Calculated properties

According to DFT (PBEsol), CaVZnF6 in P312 (remark: without LO-TO splitting) has a top optical phonon of 440 cm⁻¹.
At the DFT (r2SCAN) level, HfAu4Zn3 in P4/mmm shows an energy of formation of -0.30 eV per atom.
According to hybrid DFT (HSE06), MgCdSe2 in P-4m2 (+1.5% biaxial strain in the (100) plane, other dimensions held) has a calculated band gap of 2.22 eV.
According to PET-MAD-S 1.6 (machine-learned potential), Mg2SeTe in R-3m has a volume of 23.3 Å³ per atom.
At the DFT (PBEsol) level, SnCd2Te3 in Ama2 shows an energy of formation of -0.29 eV per atom.
According to DFT (r2SCAN), NbMo2Cu in P4/mmm has a resistivity times mean free path, ρλ (in the basal plane) of 7.464 10⁻¹⁶ Ω m² and a resistivity times mean free path, ρλ (along c) of 7.557 10⁻¹⁶ Ω m².
According to TASK, LaLu3Te4F4 in Imm2 has a mean electron mass of 0.34 electron masses.
At the RPA@r2SCAN level, VRuP in F-43m shows an energy of formation of -0.47 eV per atom.
At the SOGGA11 level, Ti3Rh2Pt in P4/mmm shows a lowest optical phonon at the zone centre (negative if imaginary) of 60.12 cm⁻¹.
According to MACE-MPA-0 (machine-learned potential), Sc4RhPd3 in P4/mmm has an energy of formation of -0.93 eV per atom.
According to DFT (r2SCAN), AgTlSe in Pnma (-0.8% biaxial strain in the (010) plane) has a calculated band gap of 0.90 eV.
According to r2SCAN+rVV10, Sn2ReMoS8 in P3m1 has a density of 5.277 g/cm³, a mean distance to the nearest neighbour of 2.494 Å, a lattice constant a of 3.399 Å, a lattice constant c of 24.41 Å and a mean distance from the Re site to its 6 nearest neighbours of 2.416 Å.